Computed values

compound & system & theory & remark & shortest Pd–Pd nearest-neighbor distance [angstrom] & minimum Pd–Si interatomic distance [angstrom] & shortest Si–Si nearest-neighbor distance [angstrom] \\
\hline
a-PdSi & generated by melt quenching & PBEsol & a learned potential made the glass & 2.66 & 2.32 & 2.30 \\